PBEsol + non-self-consistent spin-orbit coupling on rescaled r2SCAN geometries predicts that a free-standing 2.23 nm thick (100) film of TaC (Fm-3m) (10 atomic layers) has a N(E$_{F}$) of 0.289 states/(eV atom).
LDA on PBEsol geometries gives structurally amorphous Ta$_{60}$N$_{15}$O$_{25}$ (generated by melt quenching) (remark: a learned potential made the glass) a DOS at the Fermi level of 0.45 states/(eV atom).
r2SCAN on PBEsol geometries predicts that a random distribution of Ar on the Rh sublattice of cubic rhodium (Fm-3m, #225) (N$_{defects}$/N$_{sites}$ = 2.9/100) has a N(E$_{F}$) of 1.2 states/(eV atom).
PBEsol gives randomly placed Ti atoms on Si sites in TiSi (Pnma) (6.2 per 100 lattice sites, or 12% of the Si sites, begun with parallel moments) (remark: relaxed without spin) a N(E$_{F}$) of 0.63 states/(eV atom).